Simulation summary

formula  symmetry  system  method  remark  result  lab value
SnMoS2Se2  P-6m2, #187  -  rev-vdW-DF2  without LO-TO splitting  maximum zone-center phonon frequency (no LO-TO splitting) 354 cm-1  -
Ge2SSe  P1, #1  -  DFT (LDA)  -  formation energy -0.28 eV/atom  -
RbLaHfZrO6  Cm, #8  -  DFT-PBE  -  mh* (harmonic average over directions) 1.415 m_e  -
zinc-blende ZnS  F-43m  at 3 GPa  DFT-r2SCAN  -  calculated minimum direct band gap 2.678 eV  ZnS (cubic, F-43m) at ambient pressure: band gap 3.68 eV (298 K)
Tl3B2Ta2NbO12  Amm2  on the lattice of K3B2Ta2NbO12  DFT-r2SCAN  -  average nearest-neighbor distance ⟨dNN⟩ 1.840 Å; mean Tl-site bond distance (CN = 17) 3.082 Å  -
Li4AlGa3O8 (lithium aluminum gallium oxide)  P1, #1  ε_biax = -2.4% in the (001) plane  DFT-r2SCAN  -  maximum first-shell Al–neighbour separation r_max 1.767 Å; out-of-plane strain ε⊥ for the (001) orientation 2.245 %  -
LaScGeI2  -  two-dimensional (2D) nanosheet, in the LaYGeI2 lattice  HSE03  doubtful  EA 4.23 eV  -
Sn2ZnSe3 (tin zinc selenide)  P-3m1, #164  -  DFT-r2SCAN  -  formation energy -0.41 eV/atom  -